## AlAu$_2$Mn (P6$_3$/mmc), neutral interstitial oxygen atom (O$_{i}$), 32-atom cell, from the pure elements
optB88-vdW results
remark: doubtful: it includes the strain energy of another functional's geometry
formation energy E$_f$: -3.1 eV

## Ni$_5$Pt$_3$GeSi$_3$ (Pm), neutral vacancy on the platinum sublattice (VPt) (10-fold site), 24-atom cell, from the pure elements
PET-OMat-S (machine-learned potential) results
remark: doubtful: a label or description may not fit the structure that was computed
formation energy E$_f$: 1.3 eV